Calculated properties

Ta2MoO8 (space group Cmm2), +6.75% shear strain between [010] and [001]
functional: PET-OMat-S (machine-learned potential)
shear stress: 3.621 GPa

Pt$_2$TiSe$_3$Te$_3$ (space group P31m), biaxial ε$_∥$ = +2.4%, (0001) plane
functional: HSE06+D3(BJ)
calculated band gap: 0.00 eV

Ba$_4$SbTe$_2$F (space group I4/mmm)
functional: HSE06
calculated smallest direct gap: 1.151 eV

SnZrTe$_{10}$ (space group Amm2), at 4 GPa
functional: r²SCAN+rVV10
density of states within about 0.4 eV of the Fermi level: 0.342 states/eV per atom

ZrHf$_3$O$_8$ (space group I-42m), biaxial ε$_∥$ = +2%, (001) plane
functional: r2SCAN
mean electron mass: 0.85 m_e

AlGdH$_6$ (space group R-3m)
functional: PET-OMat-S (machine-learned potential)
shear modulus (Hill average): 47.64 GPa
Young's modulus (Hill average): 115.6 GPa
elastic constant C11: 129.8 GPa
elastic constant C12: 25.76 GPa
elastic constant C13: 21.22 GPa
elastic constant C33: 226.4 GPa

GeS$_2$ (space group P4$_2$/nmc)
functional: rVV10
shear modulus (Hill average): 17.40 GPa
Young's modulus (Hill average): 44.77 GPa
elastic constant C11: 134.8 GPa
elastic constant C12: 1.17 GPa
elastic constant C13: 16.73 GPa
experiment: GeS2 (amorphous): shear modulus = 8.9 GPa, Young's modulus = 20 GPa

SnZrMg$_2$O$_6$ (space group R3)
functional: HSE06
remark: doubtful
hole mass (harmonic mean over directions): 2.008 m_e

InAgOS (space group P2$_1$/c), same cell size and shape as AgGaOS
functional: GAM
mean electron mass: 0.36 m_e

ZnTe (space group P6$_4$22), at 2 GPa
functional: HSE06
change in volume: -3.450 %

C4H12Si (space group Pnma), at 6 GPa
functional: LDA
hole mass (harmonic mean over directions): 1.321 m_e

SnPb$_4$SeTe$_4$ (space group I4/mmm)
functional: GFN1-xTB (tight binding)
volume: 28.5 Å³/atom

Bi$_2$Te$_3$ (space group I4$_1$md)
functional: PET-OMat-S (machine-learned potential)
energy of formation: -0.01 eV/atom
experiment: Bi2Te3 (R-3m): formation enthalpy = -78.24 kJ/mol (298 K)

Ag$_2$NiPd$_9$ (space group P4/mmm)
functional: PET-OMat-S (machine-learned potential)
lowest optical phonon at the zone centre (negative if imaginary): 67.56 cm⁻¹

BeGePSb (space group Cc)
functional: r2SCAN
transverse speed of sound in a polycrystal: 3.420 km/s
elastic Debye temperature: 407.1 K

PtSeBr (space group C2/m)
functional: rev-vdW-DF2
remark: doubtful: it relaxed to a cell whose proportions differ from the given one's by over 8%
energy of formation: -0.34 eV/atom